Calculated properties

amorphous SiO2 with 4.1 OH per nm², reaction [C5H12O2Si]H* + RuO4 → [C5H12O2Si]ORuO2(OH)* at a full inhibitor layer of trimethoxy(propyl)silane (bound by Si(nPr)(OMe)3 + H* → SiC5H13O2* + CH4O; 2.8 per nm²), less one molecule per cell,, 1.45 nm² cell, gas at 10 Pa / transition-state theory on rev-vdW-DF2//r²SCAN+rVV10 (remark: not checked against measurements; one patch of a glass that a learned potential made; the slab has a lower form; with estimated vibrations) / activation energy of the reaction from the adsorbed state, from the local Arrhenius slope at 250 °C 0.78 eV / log10 of the surface reaction rate constant relative to the adsorbed state, k in s⁻¹, T = 250 °C 3.8 / common logarithm of the rate coefficient for the reverse process (per second) at 250 °C -3.5 / log10 of the reaction probability at 250 °C -7.5
bare Ru(0001), reaction HfCp(NMe2)3 → C11H22HfN3* + H* (by C-H scission; HfCp(NMe2)3 = (cyclopentadienyl)tris(dimethylamido)hafnium) at a full inhibitor layer of butanethiol (bound by BuSH → C4H9S* + ½ H2; 5.7 per nm²), less one molecule per cell,, 1.57 nm² cell, gas at 10 Pa / transition-state theory on rev-vdW-DF2//r²SCAN+rVV10 (remark: not checked against measurements; a higher saddle may lie on the way; an unconfirmed saddle; with estimated vibrations) / activation energy of the reaction from the adsorbed state, from the local Arrhenius slope at 250 °C 2.42 eV / log10 of the surface reaction rate constant relative to the adsorbed state, k in s⁻¹, T = 250 °C -15.0 / log10 of the reaction probability at 250 °C -29.4
bare W(110) surface, reaction Ru(tmm)(CO)3 → C7H5O3Ru* + H* (by C-H scission; Ru(tmm)(CO)3 = tricarbonyl(trimethylenemethane)ruthenium) at a full inhibitor layer of ethanol (bound by EtOH → C2H5O* + ½ H2; 6.7 per nm²), less one molecule per cell,, 1.48 nm² cell, gas at 10 Pa / transition-state theory on optB88-vdW//r²SCAN+rVV10 (remark: not checked against measurements; other bonds change too; the inhibitors move aside, over an unknown barrier; the reference layer relaxed to a lower form; with estimated vibrations) / activation energy of the reaction from the adsorbed state, from the local Arrhenius slope at 250 °C 0.69 eV / log10 of the surface reaction rate constant relative to the adsorbed state, k in s⁻¹, T = 250 °C 3.7 / common logarithm of the rate coefficient for the reverse process (per second) at 250 °C 10.2 / log10 of the reaction probability at 250 °C -11.0
Cu₂O(100) slab with 5.6 bridge-bonded OH per nm² (native Cu oxide model), reaction O-H* + Mo(MeCp)(CO)2(NO) → O-Mo(CO)2(NO)* + MeCpH (Mo(MeCp)(CO)2(NO) = dicarbonyl(methylcyclopentadienyl)(nitrosyl)molybdenum), 1.43 nm² cell, gas at 10 Pa / transition-state theory on HSE06-D3(BJ)//r²SCAN+rVV10 (remark: r2SCAN+rVV10 missed its lab check on sticking probabilities) / activation energy of the reaction from the adsorbed state, from the local Arrhenius slope at 250 °C 1.26 eV / log10 of the surface reaction rate constant relative to the adsorbed state, k in s⁻¹, T = 250 °C 0.2 / common logarithm of the rate coefficient for the reverse process (per second) at 250 °C 10.1 / log10 of the reaction probability at 250 °C -8.9
NH₂/NH-terminated amorphous Si₃N₄ (4.3 NH₂/nm², 4.3 NH/nm²), reaction [C4H11O3Si]* + Ru(tmm)(CO)3 → [C4H11O3Si]Ru(tmm)(CO)2* + CO (Ru(tmm)(CO)3 = tricarbonyl(trimethylenemethane)ruthenium) at a full inhibitor layer of butyltrihydroxysilane (bound by Si(nBu)(OH)3 + NH2* → SiC4H11O3* + NH3; 3.4 per nm²), 1.16 nm² cell, gas at 10 Pa / transition-state theory on r²SCAN+rVV10 (remark: not checked against measurements; its edge-sharing tetrahedra may be unusually reactive; one patch of a glass that a learned potential made; the slab has a lower form; with estimated vibrations) / activation energy of the reaction from the adsorbed state, from the local Arrhenius slope at 250 °C 2.07 eV / log10 of the prefactor of the reaction from the adsorbed state in s⁻¹ at 250 °C 13.5 / log10 of the surface reaction rate constant relative to the adsorbed state, k in s⁻¹, T = 250 °C -6.5 / common logarithm of the rate coefficient for the reverse process (per second) at 250 °C 9.7 / Arrhenius activation energy of the gaseous product's desorption step, 250 °C 0.08 eV / log10(A_des / s⁻¹) for the gaseous product at 250 °C 13.6
bare Cu(111) surface, reaction [CH3S]* + Ru(tmm)(CO)3 → [CH3S]Ru(tmm)(CO)2* + CO (Ru(tmm)(CO)3 = tricarbonyl(trimethylenemethane)ruthenium) at a full inhibitor layer of methanethiol (bound by MeSH → CH3S* + ½ H2; 6.1 per nm²), less one molecule per cell,, 1.48 nm² cell, gas at 10 Pa / transition-state theory on optB88-vdW//r²SCAN+rVV10 (remark: not checked against measurements; an unconfirmed saddle; with estimated vibrations) / activation energy of the reaction from the adsorbed state, from the local Arrhenius slope at 250 °C 1.74 eV / log10 of the surface reaction rate constant relative to the adsorbed state, k in s⁻¹, T = 250 °C -3.8 / common logarithm of the rate coefficient for the reverse process (per second) at 250 °C 3.8 / log10 of the reaction probability at 250 °C -13.5
TiN (100), bare, reaction [C4H7O]* + Mo(cht)(CO)3 → [C4H7O]Mo(cht)(CO)2* + CO (Mo(cht)(CO)3 = tricarbonyl(cycloheptatriene)molybdenum) at a full inhibitor layer of butanal (bound by butanal → C4H7O* + ½ H2; 5.6 per nm²), less one molecule per cell,, 1.78 nm² cell, gas at 10 Pa / transition-state theory on r²SCAN+rVV10 (remark: not checked against measurements; a spectator ligand has slipped on or left its metal; from a constrained structure, not a true saddle; with estimated vibrations) / activation energy of the reaction from the adsorbed state, from the local Arrhenius slope at 250 °C 1.66 eV / log10 of the prefactor of the reaction from the adsorbed state in s⁻¹ at 250 °C 10.8 / log10 of the surface reaction rate constant relative to the adsorbed state, k in s⁻¹, T = 250 °C -5.2 / log10 of the reaction probability at 250 °C -18.4
a-HfO₂ with an OH site density of 6.7 sites/nm², reaction [C4H10O3P]H* + Hf(MeCp)2Me(OMe) → [C4H10O3P]Hf(MeCp)2(OMe)* + CH4 (Hf(MeCp)2Me(OMe) = methoxo(methyl)bis(methylcyclopentadienyl)hafnium) at a full inhibitor layer of butylphosphonic acid (bound by BuPO3H2 + OH* → PC4H10O3* + H2O; 3.3 per nm²), 1.19 nm² cell, gas at 10 Pa / transition-state theory on HSE06-D3(BJ)//r²SCAN+rVV10 (remark: not checked against measurements; one patch of a glass that a learned potential made; with estimated vibrations) / activation energy of the reaction from the adsorbed state, from the local Arrhenius slope at 250 °C 0.96 eV / log10 of the surface reaction rate constant relative to the adsorbed state, k in s⁻¹, T = 250 °C 3.1 / log10 of the reaction probability at 250 °C -7.9
a-Al₂O₃ with an OH site density of 7.2 sites/nm², reaction O-H* + MoO2Cl2 → O-MoO2Cl* + HCl at a full inhibitor layer of HCOOH (bound by HCOOH + OH* → CHO2* + H2O; 4.5 per nm²), less one molecule per cell,, 1.11 nm² cell, gas at 10 Pa / transition-state theory on rev-vdW-DF2//r²SCAN+rVV10 (remark: not checked against measurements; an unconfirmed saddle; one patch of a glass that a learned potential made; the slab has a lower form; with estimated vibrations) / activation energy of the reaction from the adsorbed state, from the local Arrhenius slope at 400 °C 1.20 eV / log10 of the surface reaction rate constant relative to the adsorbed state, k in s⁻¹, T = 400 °C 4.3 / common logarithm of the rate coefficient for the reverse process (per second) at 400 °C 9.7 / log10 of the reaction probability at 400 °C -8.6
bare Mo(110) surface, reaction AlMe3 → C3H8Al* + H* (by C-H scission; AlMe3 = trimethylaluminium), 1.12 nm² cell, gas at 10 Pa / transition-state theory on optB88-vdW//r²SCAN+rVV10 (remark: r2SCAN+rVV10 missed its lab check on sticking probabilities; a lower path may exist; a lower, reacted state exists; with estimated vibrations) / activation energy of the reaction from the adsorbed state, from the local Arrhenius slope at 250 °C 0.51 eV / log10 of the surface reaction rate constant relative to the adsorbed state, k in s⁻¹, T = 250 °C 8.7 / common logarithm of the rate coefficient for the reverse process (per second) at 250 °C -0.8 / log10 of the reaction probability at 250 °C 0.0